Computed values

orthorhombic Fe₂Au₃Ni₃ in Pmmm by EAM (force field) => lowest zone-center optical phonon frequency (negative if imaginary) 75.25 1/cm
monoclinic Ni₄SiPd₃ in Pm by PET-OMat-S (machine-learned potential) => lowest zone-center optical phonon frequency (negative if imaginary) 84.58 1/cm